Simulation summary

Task: estimate the r2SCAN meta-GGA result for BiAsO₃ (P2₁/c).
Answer: bulk modulus K 29 GPa

Task: estimate the r2SCAN meta-GGA result for Si₂Sb₂H₇ (P1̄).
Answer: G 3 GPa and elastic modulus 6 GPa

Q: What does r2SCAN meta-GGA give for the (40-1) surface of CrAl2C2 (C2)?
A: The specific surface energy is 1.76 J m-2.

Task: estimate the r2SCAN meta-GGA result for rhombohedral WLaN₃.
Answer: formation energy from the elements -1.22 eV per atom

Task: estimate the r2SCAN+rVV10 result for CdCu₂GeSe₂S₂ (C2).
Answer: weighted surface energy γ̄ (Wulff shape) 0.62 J m-2

Q: What does r2SCAN meta-GGA give for the hafnium zirconium molybdenum carbide Hf₂Zr₂MoC₅ (C2/m)?
A: The G is 190 GPa and the elastic modulus is 458 GPa.

Task: estimate the DD-RSH-CAM with spin-orbit coupling result for Lu2SeS2 (C2/c).
Answer: calculated DD-RSH-CAM direct–fundamental gap difference E_g,dir − E_g 0.35 eV

Q: What does r2SCAN+U+rVV10 give for the lithium vanadium fluoride LiVF₆ (R3)?
A: The atomic volume is 12.2 Å³ per atom.

Task: estimate the r2SCAN meta-GGA result for Sr5Ta4O15 (P-3m1).
Answer: G 63 GPa and elastic modulus 164 GPa

Q: What does r2SCAN+U give for a (1 1 0) slab of titanium oxide TiO₂ (C2/m) (on: cation)?
A: The energy change upon H₂O adsorption on a metal or metalloid ion is -0.91 eV, the energy change upon NH₃ adsorption on a metal or metalloid ion is -1.18 eV and the H₂O adsorption energy minus NH₃ adsorption energy on a metal/metalloid cation is 0.27 eV.

Q: What does r2SCAN+rVV10 give for Au2TlSn2 (I4/mmm)?
A: The formation energy from the elements is -0.02 eV per atom.

Q: What does HSE06 hybrid DFT give for Sc₄LiNa₂RbO₈ (R3̄m)?
A: The atomic volume is 12.0 Å³ per atom.